Sn3NiPt2La3 (10-10) (P-62m), film thickness 13.1 Å
functional: DFT (r2SCAN)
specific surface energy: 1.12 J/m²